First-principles data

| compound | case | method | remark | longitudinal acoustic velocity along c (open circuit) [km/s] |
|---|---|---|---|---|
| wurtzite AlN doped with 8.33% Fe on the cation sites | stress-free, one quasi-random Al44Fe4N48 cell | r2SCAN | - | 10.70 |
| wurtzite ZnO with aluminum substituted on 4.17% of cation sites and a compensating cation-vacancy concentration of 2.08% of cation sites | stress-free, one quasi-random Zn45Al2O48 cell | LDA | not checked against measurements | 6.49 |